Simulation summary

a collision-limit estimate on PBE0-D3(BJ) run on gas-phase reaction Ru(CO)4(PF3) → Ru(CO)4 + PF3 (remark: not checked against measurements) finished: log₁₀ of the upper-bound high-pressure-limit rate coefficient in s⁻¹ at 200 °C = 2.9, log₁₀ of the upper-bound high-pressure-limit rate coefficient in s⁻¹ at 300 °C = 5.7, log₁₀ of the upper-bound high-pressure-limit rate coefficient in s⁻¹ at 400 °C = 7.6
RPBE run on N atom migration along the coincidence-matched Cu(111)/TiN(111) heterointerface with Ti-terminated TiN, surface cell ratio 4:3, misorientation 30°, ε1 = -2.4% and ε2 = -2.4% in TiN (remark: the same calculation in r2SCAN missed its lab check; an idealized interface) finished: Arrhenius activation energy for diffusion along [-101], including any point-defect formation term = 0.70 eV, Arrhenius activation energy for diffusion along [1-21], including any point-defect formation term = 0.70 eV, activation energy difference relative to bulk diffusion, along the easiest direction = -0.16 eV, ΔQ + E_seg for the direction of lowest activation energy, with ΔQ = Qgb − Q_bulk = -3.06 eV
rev-vdW-DF2 run on PtSSe(Se-Pt-S)/SnS2 on sliding AbC AcB → AbC BaC, PtSSe on top and its atoms listed from the bottom, registry given bottom first, anions in caps, strained to a shared lattice constant a (remark: not checked against measurements; sensitive to the choice of valence shells) finished: interlayer adhesion energy in AbC AcB stacking = 18.23 meV/Å², sliding barrier per cell (AbC AcB start) = 23.60 meV per unit cell, area-normalised sliding barrier from the AbC AcB stacking = 2.045 meV/Å², sliding barrier per cell (AbC BaC start) = 10.43 meV per unit cell, peak sliding shear stress from the AbC AcB stacking configuration = 419 MPa
r²SCAN+rVV10 run on one magnesium atom on an unsupported 1H-WSe2 monolayer with two neighbouring columns of selenium removed, at its landing site (remark: this method missed its lab check) finished: perpendicular distance from the mid-plane of the sheet = 2.00 Å
r²SCAN + T-matrix run on rutile tin dioxide, point defect Hf_{Sn}, neutral charge state (remark: not checked against measurements) finished: lowest-lying phonon scattering resonance frequency, phase-shift derived, sharp or broad = 2.7 THz
rev-vdW-DF2//r²SCAN+rVV10 run on otherwise H-covered InN(0001)-2×2 with N adatoms, reaction Cl* → Cl(g) (desorption of a radical) at a surface In atom, 1.30 nm² cell (remark: not checked against measurements) finished: energy of desorption = 3.77 eV
DD-PBE0 on HSE06 geometries run on wurtzite aluminum nitride (P63mc), V_{Al}-Hf_{Al} complex, charge +1, spin 3/2, about Cs symmetry, nucleus: Hf with 4 N at 1.96 to 2.07 Å, part of the defect, 4.47 Å from the atom with the most spin (remark: the ground state is unsure) finished: Voronoi atomic spin population ρ = -0.006 electrons
r²SCAN+rVV10 run on zero-bias MIM junction of FE HfO2(001) (Pca2_1) with Ru(0001) on both sides, 8 cation monolayers, misfit taken up by straining the hcp Ru, atomically abrupt interfaces, no domain walls, polarization referred to the cubic fluorite structure (remark: not checked against measurements; the electrode is strained by up to 6.4%) finished: out-of-plane electric field in the film (negative when opposite to the polarization) = 2.8 MV/cm
PBE0-D3(BJ)/SMD//B3LYP-D4 run on the aqueous cleavage of the Si-Si bond of SiHF2-SiH3 (a cluster model of silicon) by water (helped by H3PO4), 3 further explicit waters, etchant at 1 mol/L, an alternative to the lowest path found, associative path (remark: this method missed its lab check) finished: activation free energy at 25 °C (largest rise from the reactants or any earlier minimum) = 101.4 kJ mol⁻¹
r²SCAN with HSE06 band edges run on indium aluminum arsenide (InAl3As4) (P-43m), point defect O_{As}, ordered alloy (remark: this method missed its lab check) finished: trap level Et − Ev (+/-) = 1.04 eV, trap depth Ec − Et (+/-) = 1.11 eV
r2SCAN run on amorphous In-Ga-Zn oxide (In:Ga:Zn = 2:1:3), O atom (bonded to 2 In, 1 Ga and 1 Zn; 3.77 Å from the defect) at interstitial H (charge +1; as a hydroxyl; nearest metals Zn at 2.2 Å, Zn at 2.4 Å, Zn at 2.4 Å, Zn at 2.5 Å and Zn at 3.2 Å) (remark: not checked against measurements; a learned potential made the glass; includes a lasting rearrangement of the glass; without the cell's charged background, about 0.2 eV higher per unit of positive charge; with the core hole its sign may differ) finished: initial-state O 1s binding energy relative to the average for oxygen in the defect-free film = -0.14 eV, O 1s binding energy shift in the initial-state approximation, relative to the same atom without the defect = 0.04 eV
HSE06 run on interstitial In near the interface of amorphous Al2O3 on amorphous InGaZn4O7, 0.7 Å into the amorphous InGaZn4O7 from interface 2, bonded to 5 O at charge +3, bonded to 5 O at charge +1, Fermi level at the VBM of amorphous InGaZn4O7, against tetragonal In (remark: one site in one model; includes a wider rearrangement of the stack; the defect moves or rebonds away from this site; not converged with the cell's size; a hybrid's energy for a metal is a doubtful reference; not checked against measurements) finished: formation energy of the defect with charge q = +3 = -6.79 eV
PBE0-D3(BJ)//ωB97X-D3(BJ) run on gas-phase ion-pair formation e⁻ + Ru(vtms)(CO)4 → Ru(CO)4⁻ + SiMe3(vinyl)⁺ + e⁻, vtms: vinyltrimethylsilane (remark: not checked against measurements) finished: thermochemical onset at 0 K = 8.26 eV
PBEsol on r²SCAN geometries run on NbN (P-6m2), Ir migration by the vacancy mechanism, on Nb's site, paired with a vacancy of Nb (remark: not checked against measurements) finished: impurity–vacancy binding energy (positive if attractive) = 1.47 eV
r2SCAN run on F-43m phase of BAs with S-for-As substitution at 3.12% of the As positions (doping level 1.1×10²¹ cm⁻³), periodic dopants in the neutral charge state, lattice vectors of the r2SCAN-relaxed undoped host, spin-orbit effects omitted (remark: the same calculation in HSE06 missed its lab check) finished: calculated doping-induced band gap change between the host-like band edges = -0.021 eV
B2GP-PLYP-D3(BJ)//ωB97X-D3(BJ) run on gas-phase dissociative ionization e⁻ + WCl5(NEt2) → WCl5⁺ + NEt2 + 2 e⁻ (remark: not checked against measurements) finished: thermochemical onset at 0 K = 10.99 eV
r2SCAN run on amorphous InGaZnO4, Ga atom (with a share of the trapped electrons; neighbours O at 1.84, 1.91 and 1.91 Å; nearest metal In at 2.64 Å; 1.71 Å from the defect) at an O vacancy with one H 2.2 Å away (charge -1; as H on metal; the missing O was bonded to 1 In, 1 Ga and 1 Zn; the metals nearest to the vacant site are In at 1.6 Å, Ga at 1.7 Å, Zn at 2.5 Å, Zn at 2.7 Å and Ga at 3.7 Å) (remark: not checked against measurements; a learned potential made the glass; metals trap two of the electrons, and in HSE06 such forms are almost never as stable as charge +1; without the cell's charged background, about 0.2 eV higher per unit of positive charge; with the core hole its sign may differ) finished: initial-state Ga 1s binding energy relative to the average for gallium in the defect-free film = 0.35 eV, Ga 1s binding energy shift in the initial-state approximation, relative to the same atom without the defect = 0.27 eV
LAK on r²SCAN geometries run on amorphous Ga-Zn oxide (Ga:Zn = 2:1), O atom (bonded to 2 Ga and 1 Zn; 2.61 Å from the defect) at an O vacancy holding two H (charge +2; as one H on metal and a hydroxyl; the missing O was bonded to 2 Ga and 2 Zn; nearest metals Ga at 1.7 Å, Ga at 2.3 Å, Zn at 2.4 Å, Zn at 2.5 Å and Ga at 3.5 Å) (remark: such values missed their lab check; a learned potential made the glass) finished: ¹⁷O QCC (C_Q) = 5.57 MHz
r²SCAN on HSE06 geometries run on c-silicon, Te_{Si}-Ge_{Si} complex, charge +1, spin 1/2, about C3v symmetry, nucleus: Te with 3 Si at 2.63 to 2.64 Å and 1 Ge at 2.73 Å, part of the defect, 2.73 Å from the atom with the most spin (remark: probably depends on the cell's size; sensitive to the k-mesh) finished: Voronoi atomic spin population ρ = 0.009 electrons
B2GP-PLYP-D3(BJ)//ωB97X-D3(BJ) run on gas-phase dissociative ionization e⁻ + Ti(NMe2)2 → Ti(NMe2) + NMe2⁺ (rearranged) + 2 e⁻ (remark: not checked against measurements; a ground state's spin is unsure) finished: thermochemical onset at 0 K = 9.35 eV
r²SCAN+rVV10 run on bare CoSi2(111), ending in a Si-Co-Si trilayer, surface Co atom (bonded to H and 7 Si, and to C of the adsorbate; 0.4 Å below the adsorbate-free surface's top heavy atom) beside intact adsorbed NiCp2, coverage 0.91 per nm² (remark: partly dissociated, with a bond stretched by over 18%) finished: length of the Co–H bond = 1.70 Å, shortest Co–Si bond length = 2.28 Å, longest Co-Si bond distance = 2.42 Å, Co–C bond length to the adsorbate = 2.19 Å
LDA run on wurtzite GaN with Li on 8.33% of the cation sites and P on 8.33% of the cation sites, stress-free, one quasi-random Ga40Li4P4N48 cell, uniform polarization reversal through the layered hexagonal structure (remark: not checked against measurements) finished: ferroelectric switching barrier = 344.8 meV per formula unit, energy of the switched state relative to the initial state, with the dopant sites unchanged = 8.4 meV per formula unit, spontaneous polarization Ps (half the switched charge along c) = 138.8 μC cm⁻²
HSE06 run on Cl-decorated V_N near the interface between Al2O3 and Al0.25Ga0.75N(0001), depth 1.5 Å in the Al0.25Ga0.75N, Ga-polar (0001) face against Al2O3, interface 1 (remark: one site in one model; not checked against measurements) finished: Cl binding energy at fixed charge state q = 0 (free-atom reference, positive = bound) = 1.15 eV
r2SCAN run on germanium (Fd-3m), ordered alloy with indium at a site fraction x = 1/16 on the germanium sublattice, electrically neutral F-43m cell of Ge15In, tensile test along [111], fully relaxed apart from the imposed strain finished: tensile Cauchy stress σ at a strain of 15% = 12.6 GPa, tensile Cauchy stress σ at a strain of 17.5% = 12.8 GPa, tensile Cauchy stress σ at a strain of 20% = 12.4 GPa